Calculated properties

| formula | space group | case | functional | remark | result |
|---|---|---|---|---|---|
| CuAu-I ordered InGaAs2 | P-4m2 | Be on Ga's site next to Te on As's site, In and Ga in alternate (001) planes (the real alloy is mostly random), charge 0, atom: Te with 1 Be at 2.56 Å, 1 Ga at 2.72 Å and 2 In at 2.84 Å, part of the defect | HSE06 ΔSCF on r2SCAN geometries | such values missed their lab check, which had only other elements; one k-point can split like atoms by about 0.3 eV | Te 3d core-level shift with respect to Te_As in the +1 charge state -0.31 eV |
| CdTe | - | Te-site Cl adjacent to Cd-site Na (Cl_{Te}–Na_{Cd}), charge 0, atom: Te with 3 Cd at 2.79 to 2.81 Å and 1 Na at 3.04 Å, 3.0 Å from the defect | HSE06 ΔSCF on r2SCAN geometries | such values missed their lab check, which had only other elements | E_B(Te 3d) − E_B(Te 3d, perfect crystal) -0.39 eV |